| crystal | system | theory | remark | lattice thermal conductivity at 300 K (free paths limited by boundaries to 20 nm) [W/(m K)] | lattice thermal conductivity at 300 K (free paths limited by boundaries to 100 nm) [W/(m K)] | lattice thermal conductivity at 300 K (free paths limited by boundaries to 1000 nm) [W/(m K)] |
|---|---|---|---|---|---|---|
| 4H-carborundum | Au(Si), polytype 4H, site Si(h), charge state 0, 3 unpaired e⁻, defect conc. 1E20/cm³, avg. over directions | PBEsol (partly with r2SCAN force constants) + T-matrix and Boltzmann transport | the same calculation in r2SCAN missed its lab check; leaves out scattering by the defect's spin or reorientation; from a small supercell, whose images affect the defect strongly | 25.0 | 53.9 | 85.1 |